First-principles data

## Cd2ScGe (P4/mmm, tetragonal)
DFT (PBEsol) results
remark: without LO-TO splitting
highest phonon wavenumber at q = 0 (without LO–TO splitting): 217 cm-1

## Bi2Sb4O8Te (P-1, triclinic)
r2SCAN meta-GGA results
remark: without LO-TO splitting
highest phonon wavenumber at q = 0 (without LO–TO splitting): 694 cm-1

## Mg2Be3STe4 (R3m)
PET-OMat-S (machine-learned potential) results
remark: without LO-TO splitting
highest phonon wavenumber at q = 0 (without LO–TO splitting): 580 cm-1

## ZrHf2Se4Te2 (P3m1)
rVV10 results
remark: without LO-TO splitting
highest phonon wavenumber at q = 0 (without LO–TO splitting): 233 cm-1

## Se (Cmcm)
r2SCAN+D3(BJ) results
remark: without LO-TO splitting
highest phonon wavenumber at q = 0 (without LO–TO splitting): 392 cm-1
observed: Se (trigonal, P3121): highest zone-centre phonon = 237 cm⁻¹ (A1 mode, Raman scattering)

## HfTiO (P3m1), on the lattice of HfZrO
r2SCAN meta-GGA results
remark: without LO-TO splitting
highest phonon wavenumber at q = 0 (without LO–TO splitting): 340 cm-1

## MgHfIrIn (F-43m, cubic)
PET-OMAD-S (machine-learned potential) results
remark: without LO-TO splitting
highest phonon wavenumber at q = 0 (without LO–TO splitting): 285 cm-1

## Ba2GeAl (R3m, rhombohedral)
DFT (PBEsol) results
remark: without LO-TO splitting
highest phonon wavenumber at q = 0 (without LO–TO splitting): 314 cm-1

## TeSbBr (P3m1, trigonal)
PET-OMat-S+D3(BJ) (machine-learned potential) results
remark: without LO-TO splitting
highest phonon wavenumber at q = 0 (without LO–TO splitting): 189 cm-1

## Fe6AlGaSi4 (I4/mmm), +3% uniaxial strain along [001], other dimensions held
DFT (PBEsol) results
remark: without LO-TO splitting
highest phonon wavenumber at q = 0 (without LO–TO splitting): 407 cm-1

## FrNaCuPo2 (I-4m2, tetragonal)
PET-MAD-S 1.6 (machine-learned potential) results
remark: doubtful: it relaxed to a cell whose proportions differ from the given one's by over 8%; without LO-TO splitting
highest phonon wavenumber at q = 0 (without LO–TO splitting): 236 cm-1

## Ir3CuAl4 (P4/mmm, tetragonal), using the Co3CuAl4 cell parameters
SevenNet-0 (machine-learned potential) results
remark: without LO-TO splitting
highest phonon wavenumber at q = 0 (without LO–TO splitting): 441 cm-1

## WMoO6 (R3m, rhombohedral), +2% strain along the [0001] axis, no transverse cell relaxation
PET-MAD-S 1.6 (machine-learned potential) results
remark: without LO-TO splitting
highest phonon wavenumber at q = 0 (without LO–TO splitting): 1019 cm-1

## CsAgI2 (P4/nmm, tetragonal)
DFT (PBEsol) results
remark: without LO-TO splitting
highest phonon wavenumber at q = 0 (without LO–TO splitting): 138 cm-1

## Mg3Cd2Se5 (I-4m2), on the lattice of Mg3Hg2Se5
HSE06 hybrid DFT results
remark: without LO-TO splitting
highest phonon wavenumber at q = 0 (without LO–TO splitting): 318 cm-1

## Pb2MgCrO6 (I4/m, tetragonal)
PET-MAD-S 1.6 (machine-learned potential) results
remark: without LO-TO splitting
highest phonon wavenumber at q = 0 (without LO–TO splitting): 727 cm-1

## TiFeCoSi (F-43m, cubic)
BEEF-vdW results
remark: without LO-TO splitting
highest phonon wavenumber at q = 0 (without LO–TO splitting): 324 cm-1

## Cd3ZnO4 (Pm, monoclinic)
SOGGA11 results
remark: doubtful: the differences between the cells may be largely numerical noise or rounding; without LO-TO splitting
highest phonon wavenumber at q = 0 (without LO–TO splitting): 451 cm-1

## strontium thioaluminate (I422, tetragonal), biaxially strained by +1.6% in the (110) plane
r2SCAN meta-GGA results
remark: without LO-TO splitting
highest phonon wavenumber at q = 0 (without LO–TO splitting): 506 cm-1

## CuAl3Sb2Te2 (P-4m2)
r2SCAN meta-GGA results
remark: without LO-TO splitting
highest phonon wavenumber at q = 0 (without LO–TO splitting): 349 cm-1

## FrKBr2 (R-3m)
vdW-DF2 results
remark: without LO-TO splitting
highest phonon wavenumber at q = 0 (without LO–TO splitting): 114 cm-1

## HgSnAs2 (I-42d)
DFT (PBEsol) results
remark: without LO-TO splitting
highest phonon wavenumber at q = 0 (without LO–TO splitting): 220 cm-1

## Cs2KMoCl6 (Fm-3m, cubic)
MACE-MPA-0 (machine-learned potential) results
remark: without LO-TO splitting
highest phonon wavenumber at q = 0 (without LO–TO splitting): 289 cm-1

## FePdCu2 (P4mm)
DFT (PBEsol) results
remark: without LO-TO splitting
highest phonon wavenumber at q = 0 (without LO–TO splitting): 266 cm-1